Computed values

With HSE06, we obtain for Ca2In4S5O3 (Cm, no. 8) (remark: doubtful: it includes the strain energy of another functional's geometry) a formation energy of -1.38 eV per atom.